{"formula": "a bilayer of α-In2Se3-type In2Te3 (fourfold side down) sliding from AbBcA BcCaB to AbBcA CaAbC stacking", "case": "sites lettered from the bottom, anions in capitals", "xc": "r2SCAN+rVV10", "remark": "not checked against measurements; rough, as the gap is nearly or fully closed; a layer's own planes slip at some shifts, so it may keep its form only by symmetry; a change to the β form may be easier than sliding", "sliding barrier (out of AbBcA BcCaB stacking) [meV per unit cell]": 29.00, "sliding barrier per area (out of AbBcA BcCaB stacking) [meV/Å²]": 1.791, "sliding barrier (out of AbBcA CaAbC stacking) [meV per unit cell]": 21.18}
{"formula": "an O vacancy with added 2 H near the interface of amorphous La2O3 on amorphous SiO2", "case": "1.8 Å into the amorphous La2O3 from interface 1", "xc": "HSE06", "remark": "one site in one model; a nearby site is lower; a lower state of another sort isn't counted; includes a wider rearrangement of the stack; not checked against measurements", "energy released on binding 2 free H atoms at constant charge +1 [eV]": 5.38}
{"formula": "InAs:N (F-43m, N_N = 2.8×10²⁰ cm⁻³, 1.56% of As sites)", "case": "regular array of uncharged dopant atoms, r2SCAN+rVV10-optimized cell of the undoped host, spin-orbit effects omitted", "xc": "TASK on r2SCAN geometries", "remark": "the same calculation in HSE06 missed its lab check", "computed bandgap shift upon doping, measured between the host-like band edges [eV]": -0.206}
{"formula": "zinc-blende GaP", "sg": "F-43m", "case": "Y on Ga's site next to a vacancy of Ga, in the lowest form on its migration path", "xc": "PBEsol", "remark": "not checked against measurements", "trace of the relaxation volume tensor for q = -3, EF at the VBM [Å^3]": -4.4, "Ω_rel for q = -3 with EF at the conduction-band minimum [Å^3]": 5.8}
{"formula": "GaAl3P4", "sg": "P-43m, cubic", "case": "Ta(Ga), atomically ordered alloy", "xc": "r2SCAN", "remark": "the spin is unsure", "number of unpaired electrons (q = +2)": 0.0, "number of unpaired electrons (q = +1)": 1, "number of unpaired electrons (q = 0)": 2, "Ta local moment for q = +1 (PAW sphere) [μB]": 0.62, "Ta local moment for q = 0 (PAW sphere) [μB]": 1.16}
{"formula": "uncovered (110) face of tungsten", "case": "C atom (bonded to 3 C, and to W of the surface) of intact adsorbed Ru(EtCp)2, at a coverage of 0.88/nm²", "xc": "RPBE ΔSCF on r2SCAN+rVV10 geometries", "remark": "not checked against measurements; partly dissociated, with a bond stretched by over 18%", "core-level C 1s binding-energy shift (relative to C bonded to 3 C and Ru in gaseous Ru(EtCp)2, after adding the adsorbate-free surface's work function) [eV]": -1.34}
{"formula": "a-HfO2-coated MoS2 monolayer", "case": "O atom (bonded to 1 O at 1.46 Å and 3 Hf at 2.09 to 2.29 Å; 1.5 Å from the defect's centre; 2.4 Å into the amorphous HfO2 from the interface) at an O dangling bond (backed by three Hf) (charge +1; 1.5 Å into the amorphous HfO2 from the interface) in a stack", "xc": "PBEsol ΔSCF on HSE06+D3(BJ) geometries", "remark": "atoms' shifts narrowly missed their lab check; one small model of the interface; the defect has rebonded away from its first site", "O 1s chemical shift relative to the same atom in the absence of the defect [eV]": 3.07, "O 1s binding-energy shift excluding final-state screening, vs. the same atom with no defect [eV]": 3.22, "screening part of the defect-induced O 1s core-level shift (same atom, with vs. without the defect) [eV]": -0.15}
{"formula": "rutile TiO2", "sg": "P42/mnm", "case": "Ni on Ti's site, charge -1, spin 1/2, about C2h symmetry, nucleus: Ni with 6 O at 1.91 to 2.05 Å, part of the defect and with the most spin", "xc": "r2SCAN on HSE06 geometries", "remark": "not checked against measurements", "CQ(⁶¹Ni) [MHz]": -29.3}